Computed values

face-centered cubic Cu by PBE (remark: doubtful) => shear modulus (Hill average) 52.94 GPa, Young's modulus (Hill average) 142.3 GPa, elastic constant C11 188.6 GPa, elastic constant C12 134.0 GPa, elastic constant C44 82.23 GPa, Poisson's ratio (Hill average) 0.344 [experimental value: shear modulus 44 GPa (approximate value), Young's modulus 124 GPa (wire), C11 168 GPa (fcc, single crystal, 298 K), C12 121 GPa (fcc, single crystal, 298 K), C44 75.4 GPa (single crystal, 298 K, adiabatic), Poisson's ratio 0.343 (A1 (fcc))]
Sn2ZnO3 in C2/m, #12, +3% biaxial strain in the (001) plane, other dimensions held by HSE06@PBE => computed band gap 2.0 eV
K2Co2ZrO6 in C2/m, #12 by PBE+U => lattice constant a 10.28 Å, lattice constant b 5.953 Å, lattice constant c 6.749 Å, β of the conventional cell 120.3 °
ordered InP0.75As0.25 in Pmm2, #25 by GFN1-xTB (tight binding) => lowest optical phonon at the zone centre (negative if imaginary) 36.65 cm⁻¹
ZnSiN2 in P-6m2, #187 by PET-MAD-S 1.6 (machine-learned potential) => formation energy 0.3 eV/atom
BaCdF2Cl2 in R-3m, #166 by PET-MAD-S 1.6+D3(BJ) (machine-learned potential) => elastic constant C11 -10.42 GPa, elastic constant C12 73.82 GPa, elastic constant C13 32.19 GPa, elastic constant C33 53.36 GPa, elastic constant C44 -16.59 GPa
Cs4RhCuC4 in P-3m1 by PBE (remark: doubtful) => hole mass (harmonic mean over directions) 0.785 m_e
ordered Ga0.75Al0.25N in Cm, #8 by LDA => electron effective mass 0.22 m_e
MoS2, nanosheet, on the lattice of MoSe2 by Stillinger-Weber (force field) => lowest optical phonon at the zone centre (negative if imaginary) 260.6 cm⁻¹
FeI3O9 in P63, #173 by PBE (remark: not the ground state) => magnetic moment 0.4 μB/atom
Al5GaSb6 in P31m by PBE+D3 (remark: doubtful: it includes the strain energy of another functional's geometry) => formation energy -0.2 eV/atom
RbNiVF6 in Imma by PBE+U => lattice constant a 7.303 Å, lattice constant b 7.528 Å, lattice constant c 10.43 Å
Cd3STe2 in Cm, #8, -1.2% biaxial strain in the (001) plane by Stillinger-Weber (force field) => volume 30 Å³/atom
GdRu2Ge2 in I4/mmm, -0.5% biaxial strain in the (001) plane by PBEsol => density of states within about 0.2 eV of the Fermi level 0.597 states/eV per atom, spin polarisation near the Fermi level -7.28 %, largest spin moment on one atom 6.802 μB, energy relative to the unstrained cell 0.688 meV/atom, mean in-plane stress, positive in tension -1.008 GPa
Ta2MoSe8 in Cmmm by PBE => formation energy -0.2 eV/atom
La2NiSiO6 in P4/mmm, #123 by PBE => formation energy -2.6 eV/atom